DFT results

[GGA-PBEsol] Ba2Cu2Cd2Te5 [P1], P1 order with 56% unlike pairs: energy per atom referenced to the C2/m atomic arrangement = 27.52 meV/atom
[RPA@r²SCAN] Ga2InSc2N5 [P1] (remark: doubtful: it includes the strain energy of another functional's geometry): energy per atom referenced to the C2/m atomic arrangement = 1.736 meV/atom
[HSE] PdCo2Se4 [P1], Cm-type ordering (remark: doubtful: it includes the strain energy of another functional's geometry): energy per atom referenced to the C2/m atomic arrangement = 71.38 meV/atom
[MACE-MPA-0 (machine-learned potential)] WOBr2I2 [P-1], P-1 order with 71% unlike pairs (remark: doubtful: it includes the strain energy of another functional's geometry): energy per atom referenced to the C2/m atomic arrangement = -9.806 meV/atom
[r²SCAN+D3(BJ)] SnHfSe4 [P-1], P-1 ordered phase, 58% dissimilar pairs: energy per atom referenced to the C2/m atomic arrangement = -10.33 meV/atom
[HSE] PbZrSr2O6 [Pmna]: energy per atom referenced to the C2/m atomic arrangement = 3.611 meV/atom
[HSE] Y2La4Ge3Se3 [Cm] (remark: doubtful: it includes the strain energy of another functional's geometry): energy per atom referenced to the C2/m atomic arrangement = -3.850 meV/atom
[LC-ωPBE] NbGaO4 [P1], P1 ordered phase, 65% dissimilar pairs (remark: doubtful: it includes the strain energy of another functional's geometry): energy per atom referenced to the C2/m atomic arrangement = 55.76 meV/atom